DFT results

Task: estimate the DFT (PBE) result for cadmium manganese sulfide (Cd2MnS3) in P3m1 (remark: not the ground state).
Answer: formation energy -0.61 eV/atom